Relaxed structures from a DFT study of these cases:
- a 2-atom Sn cluster on bare C54-TiSi2(001)
- a single Sn adatom on bare C54-TiSi2(001)
- a 3-atom Sn cluster on bare C54-TiSi2(001)
- a 4-atom Sn cluster on bare C54-TiSi2(001)
- a 5-atom Sn cluster on bare C54-TiSi2(001)
- a 6-atom Sn cluster on bare C54-TiSi2(001)

They can include metastable forms and reference structures, such as a clean host or a free molecule. Learned potentials proposed many of the starting structures, and made any amorphous part.

A slab (Si64Sn6Ti32), relaxed in PBEsol with the first 48 atoms held:
102
Lattice="12.5473 0 0 -1.763 12.492 0 0 0 25" pbc="T T F"
Si 4.962 0.254 2
Ti 2.242 0.781 2
Si 12.07 1.307 2
Si 9.447 1.816 2
Ti 6.727 2.342 2
Si 4.008 2.869 2
Si 1.384 3.377 2
Ti 11.212 3.904 2
Si 8.493 4.43 2
Si 5.869 4.938 2
Ti 3.15 5.465 2
Si 0.43 5.992 2
Si 10.354 6.5 2
Ti 7.634 7.027 2
Si 4.915 7.553 2
Si 2.292 8.062 2
Ti -0.428 8.588 2
Si 9.4 9.115 2
Si 6.776 9.623 2
Ti 4.057 10.15 2
Si 1.338 10.676 2
Si -1.286 11.184 2
Ti 8.542 11.711 2
Si 5.822 12.238 2
Ti 0 0 4.127
Si 9.828 0.527 4.127
Si 7.204 1.035 4.127
Ti 4.485 1.562 4.127
Si 1.765 2.088 4.127
Si 11.689 2.596 4.127
Ti 8.97 3.123 4.127
Si 6.25 3.65 4.127
Si 3.627 4.158 4.127
Ti 0.907 4.684 4.127
Si 10.735 5.211 4.127
Si 8.111 5.719 4.127
Ti 5.392 6.246 4.127
Si 2.673 6.773 4.127
Si 0.049 7.281 4.127
Ti 9.877 7.807 4.127
Si 7.158 8.334 4.127
Si 4.534 8.842 4.127
Ti 1.814 9.369 4.127
Si -0.905 9.896 4.127
Si 9.019 10.404 4.127
Ti 6.299 10.93 4.127
Si 3.58 11.457 4.127
Si 0.956 11.965 4.127
Ti 6.272 0.007 6.248
Si 4.488 5.18 6.245
Si 1.833 5.7 6.248
Si 0.893 8.35 6.246
Si 3.545 0.542 6.272
Si 0.916 1.053 6.268
Ti 10.754 1.574 6.28
Si 8.047 2.079 6.255
Si 5.412 2.578 6.267
Ti 2.702 3.128 6.264
Si -0.021 3.668 6.259
Si 9.88 4.162 6.269
Ti 7.174 4.678 6.274
Ti 11.655 6.257 6.274
Si 8.962 6.772 6.281
Si 6.324 7.269 6.26
Ti 3.593 7.804 6.296
Si 10.774 8.869 6.341
Ti 8.079 9.364 6.317
Si 5.345 9.925 6.28
Si 2.734 10.426 6.262
Ti 0.026 10.95 6.302
Si 9.865 11.42 6.324
Si 7.244 11.966 6.269
Si 4.116 6.344 8.34
Ti 1.457 7.046 8.34
Si 11.229 0.308 8.354
Ti 8.475 0.775 8.397
Si 5.788 1.305 8.373
Si 3.175 1.815 8.399
Ti 0.471 2.403 8.391
Si 10.25 2.937 8.375
Si 7.669 3.291 8.353
Ti 4.954 3.87 8.395
Si 2.229 4.486 8.376
Si -0.352 4.926 8.357
Ti 9.42 5.46 8.417
Si 6.676 6.048 8.38
Si 11.405 7.62 8.393
Si 8.367 7.941 8.434
Ti 5.763 8.57 8.393
Si 3.072 9.223 8.36
Si 0.521 9.551 8.415
Si 7.373 10.632 8.413
Si 4.925 11.218 8.42
Ti 2.264 11.724 8.432
Si -0.277 12.379 8.402
Ti 10.351 10.175 8.608
Sn 9.965 7.38 10.596
Sn 0.174 0.663 10.688
Sn 0.38 10.906 10.741
Sn 8.14 12.058 10.656
Sn 7.435 9.117 10.806
Sn 10.34 10.054 11.873
